First-principles data

When the silicon-germanium pair (Si_{Y}–Ge_{Y}) in cubic Y2O3 (space group Ia-3, cubic) (charge -2, C1 symmetry, local vibrational mode: the 3rd highest of 3, mainly a stretch of O-Si) is calculated with RPBE at r²SCAN's lattice (remark: its lab check passed, but had no case like this), the ν_harm is 685 cm-1.

We ran PBEsol on wurtzite Zn0.67Mg0.33O alloyed with Sr at 16.7% of the cation sites (zero pressure, one Zn24Mg16Sr8O48 SQS, single-domain state) (remark: not checked against measurements) and found that its C11 is 150 GPa, its C12 is 93 GPa, its C13 is 87 GPa, its C33 is 150 GPa and its C44 is 33 GPa.